Simulation summary

Formula & Symmetry & System & Functional & Remark & Result \\
\hline
Ag-Al compound Ag$_{6}$Al & C2/m & - & r2SCAN meta-GGA & - & volume 16.9 Å³/atom \\
VNi$_{2}$Ge (vanadium nickel germanide) & - & thin film exposing the (010) face, roughly 8 angstroms thick, using the ordered phase's crystallographic axes & rev-vdW-DF2 & - & density of states within about 0.2 eV of the Fermi level 0.799 states/eV per atom \\
Ba-Au-Ni-Sn compound BaAuNiSn$_{2}$ & P4/nmm & (100) slab, 9.4 Å thick film & HSE06 hybrid DFT & doubtful: it includes the strain energy of another functional's geometry & surface energy 0.75 J/m2 \\
Ru-Co-Ni-Ag compound RuCo$_{3}$NiAg$_{3}$ & P1 & - & r2SCAN meta-GGA & - & density of states within about 0.4 eV of the Fermi level 0.784 states/eV per atom; spin polarisation near the Fermi level -57.96 %; largest spin moment on one atom 2.067 μB \\
ZrTeS$_{4}$ & - & Nb substituting for Te in a sheet, 1 in every 6 substituted & DFT-LDA & - & net spin moment of the cell 0.999 μB; largest spin moment on one atom 0.473 μB \\
CaIrSn & P-62m & (10-10) surface, 6.2 Å film & GGA-PBEsol & - & work function 3.16 eV \\
Ti2MnPt2CuAl2 & P-4m2 & neutral Cu vacancy, 32-atom cell & GGA-PBEsol & - & density of states within about 0.4 eV of the Fermi level 0.533 states/eV per atom \\
SnGe4Se2Te3 & R3m & - & MACE-MPA-0 (machine-learned potential) & without LO-TO splitting & top optical phonon 176 cm-1 \\
CsSrCO3F & Amm2 & K substituting for Sr, 1 in 4 & r2SCAN meta-GGA & - & calculated widest gap near the Fermi level 4.874 eV; calculated gap between filled and empty levels 0.209 eV \\
BaCaS$_{2}$ (barium calcium sulfide) & P6$_{3}$/mmc & (11$\bar{2}$0) slab, 4.2 Å thick film & HSE06 hybrid DFT & - & calculated band gap 3.17 eV \\
Sr2SnO4 & P42/ncm & C substituting for O (site 1 of 3), 1 in 16 & r2SCAN meta-GGA & - & net spin moment of the cell 2 μB; largest spin moment on one atom 1.224 μB \\
Ag-Sn compound Ag$_{5}$Sn & C2/m & (100) slab, 9.5 Å thick film & HISS & doubtful & density of states within about 0.2 eV of the Fermi level 0.296 states/eV per atom \\
Mg-Rh-Bi compound Mg$_{5}$Rh$_{6}$Bi & Cmmm & - & r2SCAN+SOC & doubtful: it includes the strain energy of another functional's geometry & energy of formation -0.47 eV/atom \\
Mn3Al3Si2Ge & Fmm2 & - & TPSSh & - & calculated band gap 1.42 eV \\
SrPd$_{2}$P$_{4}$ (strontium palladium phosphide) & - & thin film exposing the (100) face, thickness: approx. 10 Å, indexing: ordered cell, substitution: Sb for outermost P & BEEF-vdW & doubtful & density of states within about 0.2 eV of the Fermi level 0.170 states/eV per atom \\
Fr3LuF6 & I4/m & neutral F vacancy (4-fold site), 30-atom cell & HSE06 hybrid DFT & - & calculated widest gap near the Fermi level 5.714 eV; calculated gap between filled and empty levels 0.652 eV; net spin moment of the cell 1 μB; largest spin moment on one atom 0.036 μB \\
Ti$_{2}$TaNbO$_{8}$ (titanium tantalum niobium oxide) & Immm & (010) slab, 9.9 Å thick film & r2SCAN meta-GGA & - & work function 4.47 eV \\
Zn$_{2}$GaPN$_{4}$ & I$\bar{4}$ & - & GGA-PBEsol & - & volume 10.6 Å³/atom \\
Mg$_{2}$Cd$_{3}$ZnS$_{6}$ (magnesium cadmium zinc sulfide) & P3m1 & Cu substituting for Cd (site 1 of 3), 1 in every 12 substituted & PET-OMat-S (machine-learned potential) & - & substitution energy 1.19 eV \\
NaMg7C12 & P-1 & far pair & optB86b-vdW & doubtful: it includes the strain energy of another functional's geometry & interaction energy of the pair (negative for attraction) -0.225 eV \\
HfTi7N4 & Imm2 & (010) surface, 10.4 Å film & r2SCAN+SOC & doubtful: it includes the strain energy of another functional's geometry & surface energy 2.48 J/m2 \\
MgCdSn2O6 & R3 & - & CAM-B3LYP & - & calculated band gap 6.59 eV \\
VTaO$_{4}$ (vanadium tantalum oxide) & P2$_{1}$/c & (001) slab, 10.0 Å thick film & r2SCAN+D3(BJ) & - & electron affinity 4.41 eV \\
SrCu2SnSb2 & P-3m1 & neutral Sn-on-Sr antisite, 24-atom cell & r2SCAN meta-GGA & doubtful & density of states within about 0.4 eV of the Fermi level 0.228 states/eV per atom \\
InGa4AlSb6 & Cm & (010) surface, 19.6 Å film & r2SCAN+D4 & - & electron affinity 3.83 eV \\
CrRh$_{2}$Te$_{4}$ (chromium rhodium telluride) & C2/m & (001) slab, 5.9 Å thick film & r2SCAN meta-GGA & - & net moment 0.38 μB/atom \\
SrCa2Au3 & P4/mmm & (101) surface, 10.3 Å film & HSE06 hybrid DFT & - & density of states within about 0.2 eV of the Fermi level 0.529 states/eV per atom \\
Mn4CuS8 & F-43m & - & r2SCAN meta-GGA & not the ground state & density of states within about 0.4 eV of the Fermi level 0.335 states/eV per atom; spin polarisation near the Fermi level 71.11 %; largest spin moment on one atom 3.383 μB \\
SnGe3SeTe3 & Pm & neutral Ge vacancy (site 2 of 3), 32-atom cell, from the pure elements & r2SCAN meta-GGA & - & defect formation energy 0.13 eV \\
dittmarite-type KH2NiPO5 & - & (100) surface plane, 11.0 Å thin film & HISS & - & ionization energy 7.42 eV \\
BeZnS$_{2}$ (beryllium zinc sulfide) & Cm & (11$\bar{2}$0) slab, 3.6 Å thick film & HSE06 hybrid DFT & - & mean distance to the nearest neighbour 2.070 Å; distance between the film's outermost nuclei 2.315 Å; shortest distance between two atoms 2.001 Å \\
AsP & - & Ge substituting for As in a sheet, 12.5% Ge substitution & GGA-PBEsol & - & ionization energy 5.27 eV \\